Computed values

| formula | symmetry | case | functional | remark | result |
|---|---|---|---|---|---|
| tetragonal (P4mm) BaTiO3(001) sandwiched between short-circuited Cr(001) electrodes | - | 16 cation planes thick, ending in TiO2 below and BaO above, bcc Cr strained to fit the film, abrupt single-domain model, polarized away from the top interface, reached by spontaneous reversal from the opposite polarity | r2SCAN+rVV10 | not checked against measurements; carriers spilled into the film in r2SCAN+rVV10, so barriers and fields reflect a pinned band edge, not the interface | electric field in the film perpendicular to the interfaces (positive in the polarisation direction) 1.7 MV/cm |
| α-cristobalite SiO2(101) with a single-silanol density of 4.9 nm⁻² | - | band of the bend of OH bonded to La (one mode per cell) at the reacting site after the step La-O-H* + HfCl4 → La-O-HfCl3* + HCl (earlier: LaCp3 binds at O-H and loses Cp as CpH, then H2O replaces the grafted group's Cp with OH, releasing CpH (twice)), slab model with a cell area of 1.6 nm² | rev-vdW-DF2 | such values missed their lab check in r2SCAN+rVV10; the product may have lower forms; less sure, as it couples to atoms that were held | harmonic wavenumber 443 cm⁻¹ |
| Al(CH3)3 adsorbed on Al/Sc-terminated Al3Sc(111) precovered with 3.0 (Cp) per nm² | - | 2.03 nm² cell | rev-vdW-DF2 | this method missed its lab check on clean surfaces; the surface itself rearranges; may include a further rebuilding of the surface | adsorption energy ΔE_ads (exothermic negative) -0.55 eV |
| a-InGaZnO (In:Ga:Zn = 2:1:2) | - | In atom (bonded to 6 O; 2.86 Å from the defect) at interstitial H (charge -1; as a hydroxyl; nearest metals Zn at 2.6 Å, In at 2.6 Å, In at 2.9 Å, In at 2.9 Å and In at 3.0 Å) | HSE06 on r2SCAN geometries | such values missed their lab check, which had only other elements; a learned potential made the glass; it may ionize in a larger cell; metals trap two of the electrons, and in HSE06 such forms are almost never as stable as charge +1 | ¹¹⁵In quadrupolar coupling constant C_Q -199 MHz |
| a-InGaZnO (In:Ga:Zn = 2:1:3) | - | In atom (bonded to 6 O; 3.93 Å from the defect) at an O vacancy holding one H (charge +1; as H on metal; the missing O was bonded to 1 Ga and 3 Zn; nearest metals Zn at 1.8 Å, Zn at 2.0 Å, Zn at 2.3 Å, Ga at 2.9 Å and Zn at 3.4 Å) | HSE06 on r2SCAN geometries | such values missed their lab check, which had only other elements; a learned potential made the glass | ¹¹⁵In quadrupolar coupling constant C_Q -381 MHz |
| TiBaO3 | P4mm | tetragonal perovskite phase, stretched along [111] under uniaxial stress | r²SCAN | in r2SCAN the structure is unstable, or nearly so, even before it's strained; the structure may change to another form before the highest stress | transverse strain ε_[1-10] under an applied tensile strain of 15% 5.3 %; transverse strain ε_[1-10] under an applied tensile strain of 17.5% 6.3 % |
| hydroxylated tetragonal SrTiO3(001) surface with SrO termination in reconstructed form, carrying OH that bridge two Sr and lattice OH, after 6.6 HF per nm² have adsorbed | - | removal of one surface atom as SrF2(g), in-plane supercell area: 1.21 nm2 | rev-vdW-DF2//r2SCAN+rVV10 | not checked against measurements; a rebuilt layer, which a real surface needn't reach; an upper bound | removal energy of the most easily removed site found, with surface species providing any ligands 4.13 eV |
| Pb single atom + V_S(top) in free-standing 1T-SnS2 monolayer | - | - | r2SCAN+rVV10 | this method missed its lab check | E_bind at the most favourable binding site, free-atom reference, positive when bound 3.27 eV; E_TS (through-sheet penetration, free atom = 0) -1.32 eV; most favourable site energy per Pb atom relative to bulk Pb -0.17 eV; E_TS for penetration vs. bulk Pb 1.78 eV; most favorable site energy, adatom on the perfect sheet as reference -1.04 eV; energy at the through-sheet saddle point with respect to an adatom on the defect-free sheet 0.91 eV |
| amorphous indium zinc oxide with an atomic In:Zn ratio of 1:3 | - | O atom (bonded to 4 Zn; 2.90 Å from the defect) at an O vacancy holding one H (charge +1; as H on metal; the missing O was bonded to 1 In and 3 Zn; nearest metals Zn at 1.7 Å, Zn at 2.2 Å, In at 2.2 Å, Zn at 2.5 Å and Zn at 3.2 Å) | r²SCAN | such values missed their lab check; a learned potential made the glass | ¹⁷O C_Q -2.71 MHz; η (EFG) 0.78 |
| N vacancy with added OH near the interface of Si3N4 on the polar faces of GaN | - | 1.4 Å into the GaN from its (0001) gallium-face interface with Si3N4 (interface 1) | HSE06 | one site in one model; the passivant doesn't stay bonded at the defect | total spin moment in charge state +1 1 μ_B; Hirshfeld spin moment of the Ga atom carrying the most spin, charge state +1 0.30 μ_B |
| CoCp(CO)2 adsorbed on Co/Si-terminated CoSi(100) precovered with 5.1 I per nm² | - | periodic surface cell of 1.56 square nanometres | rev-vdW-DF2 | - | shortest Co-Si distance (adsorbate Co, surface Si) 2.45 Å; shortest Co(adsorbate)–Co(surface) bond length 2.57 Å; shortest C-Co distance (adsorbate C, surface Co) 1.82 Å; max. Co-C bond length (adsorbate) 2.15 Å; maximum C-C bond length within the adsorbate 1.45 Å; max. C-O bond length (adsorbate) 1.18 Å |
| zinc-blende GaP | F-43m | Ge at the P position, charge 0, spin 1/2, about C1 symmetry, nucleus: P with 4 Ga at 2.36 to 2.39 Å, 3.81 Å from the atom with the most spin | DD-PBE0 on HSE06 geometries | sensitive to the k-mesh; the isotropic part lacks core polarization | isotropic ³¹P hyperfine coupling constant 23.9 MHz; dipolar ³¹P hyperfine coupling T (A∥ = A_iso + 2T) 19.5 MHz |
| gaseous Zr(OH) | - | name: hydroxozirconium | G0W0@ωB97X-D3(BJ)//ωB97X-D3(BJ) | not checked against measurements | ionisation energy of occupied level 1, counted from the highest, degenerate levels grouped 6.0 eV; ionisation energy of occupied level 2, counted from the highest, degenerate levels grouped 6.5 eV; ionisation energy of occupied level 3, counted from the highest, degenerate levels grouped 7.1 eV; ionisation energy of occupied level 4, counted from the highest, degenerate levels grouped 12.7 eV; ionisation energy of occupied level 5, counted from the highest, degenerate levels grouped 17.4 eV; ionisation energy of occupied level 6, counted from the highest, degenerate levels grouped 30.4 eV |
| freestanding Hf0.5Zr0.5O2 membrane with (011) faces and 8 cation layers, derived from the monoclinic P21/c polymorph | - | hafnium and zirconium occupying alternate planes, 1 NH3 added to each face of the 38 Å² cell | r2SCAN+rVV10 | not checked against measurements; sensitive to the arrangement of H | mean metal–ligand bond distance ⟨d⟩ in metal layer 7 numbered from the termination with the higher vacuum level 2.133 Å; mean metal–ligand bond distance ⟨d⟩ in metal layer 8 numbered from the termination with the higher vacuum level 2.095 Å |
| Ti–N bond cleavage in TiF3-NH2 (a cluster model of an oxidized titanium nitride surface) by HF2⁻ in aqueous solution | - | 3 additional explicit waters, etchant concentration 1 mol/L, via initial coordination of the entering group to the metal | ωB97M-V/SMD//B3LYP-D4 | this method missed its lab check; the change with temperature is unreliable; another path, with a much lower barrier, may be taken instead; the metal has fewer neighbors than in many solids, so may react far more easily than its film; the metal may hold too few waters; ωB97M-V's barriers on metals are below measured ones | Gibbs free energy barrier at 80 °C (largest rise from the reactants or any preceding minimum) 45.5 kJ/mol; log10 of the reaction rate per bond in 1/s from the Eyring equation at 80 °C with 1 M etchant 6.1 |
| product complex of the gas-phase protolysis Rh(cod)Cp + HBr → Rh(cod)Br + CpH | - | singlet; cod: 1,5-cyclooctadiene | ωB97X-D3(BJ) | - | molar entropy at 298 K and 1 bar referenced to the isolated reactants -159.3 J/(mol K); total Hirshfeld charge of the reactant 1 fragment 0.33 e |
| N on O's site near the interface of amorphous Al2O3 on amorphous InGaZnO4 | - | 5.2 Å into the amorphous Al2O3 from interface 2, at a site bonded to 3 Al | r²SCAN | one site in one model; a metastable level in HSE06; the glass itself may hold the carrier; includes a wider rearrangement of the stack; not converged with the cell's size; the same calculation in HSE06 missed its lab check | (+2/+1) charge transition level above the VBM of amorphous InGaZnO4 1.22 eV; (+1/0) charge transition level above the VBM of amorphous InGaZnO4 1.12 eV |
| solid Os(C11H18)(cod) (C11H18 has SMILES C=C(CC(C)=C([CH2-])C)[C-](C)C) | - | molecular crystal, space group P21/c, Z = 4 in the primitive cell, hypothetical structure based on the Ru analogue | r2SCAN-D4//rev-vdW-DF2 | the same calculation in rev-vdW-DF2 missed its lab check on differences between like compounds | electronic energy change on sublimation (no vibrational terms) 112.4 kJ/mol; latent heat of sublimation at 298 K, estimated by subtracting 2RT from the static energy 107.5 kJ/mol; dispersion component (D4) of the static energy of sublimation 77.5 kJ/mol |
| atomic silicon on η2-CuAl(001) with Al/Cu termination, b < c < a axis convention | - | periodic surface cell of 1.23 square nanometres | rev-vdW-DF2 | lies above a mixture of thinner and denser layers in rev-vdW-DF2 | surface work function at 8.1 adsorbates/nm² 4.60 eV; mean Bader charge per adsorbate at 8.1 per nm² -0.41 e |
| alpha-quartz GeO2 | P3121 | Al on Ge's site next to interstitial H, in its lowest form at each charge | DD-r2SCAN | the supercell may bias an open shell's anisotropy; not checked against measurements | lowest principal value of the elastic dipole tensor for q = +1, E_F = E_VBM (positive = expansive) -1.4 eV; P_2 (principal elastic dipole components ordered P_1 ≤ P_2 ≤ P_3, positive = expansive), q = +1, E_F = E_VBM 1.1 eV; largest elastic dipole eigenvalue at charge +1, Fermi energy at the valence-band maximum (positive if the lattice expands) 3.0 eV |
| monoclinic HfO2 | P21/c | In on Hf's site next to interstitial Cu, charge +1, spin 1/2, about C1 symmetry, nucleus: Hf with 7 O at 2.05 to 2.22 Å and 1 Cu at 2.58 Å, 2.58 Å from the atom with the most spin | PBEsol on HSE06 geometries | hardly checked against measurements for such a metal; the isotropic part lacks core polarization | isotropic hyperfine coupling constant of ¹⁷⁷Hf -5.27 MHz; axial part (A∥ − A_iso)/2 of the ¹⁷⁷Hf hyperfine tensor -0.23 MHz |
| the reaction Rh(cyclo[CCHCHCHCH])(C2H4)2* → Rh(C2H4)2* + cyclo[CCHCHCHCH]* on Rh(100) | - | - | harmonic transition-state theory on r2SCAN+rVV10//rev-vdW-DF2 | the same calculation in rev-vdW-DF2 missed its lab check on barriers; an adsorbate's ring lies on the surface, and has nearly left its metal; the saddle has no imaginary mode on a rigid slab | log10 of the forward rate coefficient in s⁻¹ at 200 °C 7.1; log10 of the forward rate coefficient in s⁻¹ at 300 °C 8.1; log10 of the forward rate coefficient in s⁻¹ at 400 °C 8.8 |
| RuSi | Pm-3m | Cr on Si's site, rich limits set by the pure elements or spontaneous vacancies, ignoring other compounds | r²SCAN | not checked against measurements | heat of solution of bulk chromium at the Ru-rich limit 0.30 eV; heat of solution of bulk chromium at the Si-rich limit 0.56 eV |
| the aqueous cleavage of the Si-N bond of Si(OSiH3)(NH2)2-NHSiH3 (a cluster model of silicon oxynitride) by OH⁻ with N(CH3)4⁺ | - | 3 further explicit waters, etchant at 1 mol/L, its parts already together, associative path | ωB97M-V/SMD//B3LYP-D4 | this method missed its lab check | free energy of the product complex with respect to the isolated reactants at 25 °C -23.8 kJ/mol |
| hydroxylated wurtzite-phase ZnO(10-10) carrying 3.0 terminal and 3.0 bridging OH with 3.0 co-adsorbed H2O per nm² | - | F atom (in F6Mo; bonded to Mo; one of 3 alike) of reacted MoF6 (turned into F6MoO (with O from the slab, on Zn)), adsorbed at an areal density of 0.75/nm² | r2SCAN+rVV10 | other products may be lower | bond length d(F-Mo) 1.87 Å; height relative to the topmost heavy atom of the surface before adsorption 1.9 Å |
| homogeneous gas-phase reaction in which SiH(CH3)2(N(CH3)2) exchanges a ligand with BH3 to yield SiH2(CH3)(N(CH3)2) and BH2CH3 | - | - | r2SCAN-D4//ωB97X-D3(BJ) | not checked against measurements | ΔH of reaction at 298 K -11.4 kJ/mol |
| SiC | P63mc | S_C at the (4,4) quadruple Shockley stacking fault (4SSF) on (0001), polytype 4H, Zhdanov numbers along the outward normal of the Si face, net charge 0 | HSE06 on r2SCAN geometries (VASP) | not checked against measurements; the charge may not stay on the guest; a lower structure may be missing | segregation energy at the site closest to the fault plane (relative to the bulk hexagonal site, negative if bound) -0.273 eV; ΔE_seg = E(lowest-energy site near fault) − E(bulk hexagonal site) -0.584 eV |
| free-standing monolayer 1H-WS2 with a vacancy of one W and three of its S neighbours (cut from the upper face) | - | 77 sheet atoms per periodic cell | HSE06-D3(BJ) on r2SCAN+rVV10 geometries | the defect has reconstructed, with an atom moved to another site | theoretical gap between the filled and empty levels at Γ 1.38 eV |
| wurtzite Ga0.67Sc0.33N(0001) capacitor with B-terminated ZrB2(0001) electrodes under short-circuit boundary conditions | - | single-domain ordered alloy film of 8 cation planes, less abundant cation in zigzag chains, atomically sharp contacts to AlB2-type ZrB2 strained to the film | LDA on r2SCAN+rVV10 geometries | the same calculation in r2SCAN+rVV10 missed its lab check; includes any change in the interface's bonding | change in the interfacial barrier E_C − E_F on ferroelectric switching (P away from minus toward the electrode) -0.86 eV |
| Mg at the Σ3 (112)[1-10] symmetric tilt grain boundary (coherent twin) in bcc W | - | substituting for W, 1.36 solute atoms per nm² | PBEsol + Landauer transport | the same calculation in r2SCAN missed its lab check on pure metals' clean boundaries; the functionals differ widely on the added resistance; may not be converged | RA_doped − RA_clean 0.159 fΩ m²; RA 1.12 fΩ m²; electron reflection coefficient R (mean) 50.8 %; Landauer G/A 0.4530 ×10¹⁵ S/m² |
| Si0.5Ge0.5(100), with OH on each dimer's Si and H on its Ge, on alternate sides of the row | - | band of the Ge-H stretch of GeH bonded to Ge and two Si (one mode per cell) at the reacting site after the step O-H* + Hf(NMe2)4 → O-Hf(NMe2)3* + HNMe2, slab model with a cell area of 1.2 nm² | r2SCAN+rVV10 | not checked against measurements; one random arrangement of the alloy; the product may have lower forms | infrared intensity I_⊥ (per cell, field perpendicular to the surface plane) 33 km/mol |
| a-InGaZnO (In:Ga:Zn = 1:3:6) | - | Zn atom (bonded to 4 O at 1.93 to 2.00 Å), sample 5, generated by quenching, no defect introduced | r2SCAN with semicore states | such values missed their lab check; a learned potential made the glass | ⁶⁷Zn quadrupole coupling constant (C_Q) 20.0 MHz |